Simulation summary

According to DFT (PBEsol), neutral gold on the iron site (Au_Fe) in AuFeSc2 in P4/mmm (32-atom cell) has a mean density of states in a window of roughly ±0.4 eV centred on E_F of 0.627 states/eV per atom. According to DFT (PBEsol), neutral copper on the germanium site (Cu_Ge) in CuGe in P6_3/mmc (32-atom cell) has a mean density of states in a window of roughly ±0.4 eV centred on E_F of 0.324 states/eV per atom. According to DFT (PBEsol), a neutral Pt vacancy in Sc2PtSn in P21/m (32-atom cell) has a mean density of states in a window of roughly ±0.4 eV centred on E_F of 0.587 states/eV per atom. At the DFT (r2SCAN) level, Co5GaC2 in Immm (remark: not the ground state; doubtful: it relaxed to a cell whose proportions differ from the given one's by over 8%) shows a mean density of states in a window of roughly ±0.4 eV centred on E_F of 0.610 states/eV per atom, a spin polarization near E_F of -26.05 % and a highest spin moment of any atom of 1.770 Bohr magnetons.